Calculated properties

WC run on cubic AlCoNbLi (space group F-43m) finished: directionally averaged hole effective mass (harmonic mean) = 0.350 m0
GGA-PBEsol run on orthorhombic Cd2Mg2Cs4Sb3As (space group Fmm2), P = 0.5 GPa (remark: doubtful: the gap is so narrow that the bands may be inverted) finished: directionally averaged hole effective mass (harmonic mean) = 0.376 m0
r²SCAN run on tetragonal SnBa3S4 (space group P4/mmm) finished: directionally averaged hole effective mass (harmonic mean) = 0.241 m0
MS-B86bl run on monoclinic C4H7BrINTe2 (space group Cc) finished: directionally averaged hole effective mass (harmonic mean) = 2.568 m0